According to GGA-PBEsol, rock-salt LaSe (space group Fm-3m) has a K$_{0}$ of 78 GPa. Experimentally, it has a bulk modulus of 74 GPa. At the revPBE level, half-Heusler ZrPdSn shows a K$_{0}$ of 114 GPa.